| formula | symmetry | method | volume [Å³/atom] |
|---|---|---|---|
| N2 Na2 Ti1 | P-3m1, #164 | r2SCAN | 15 |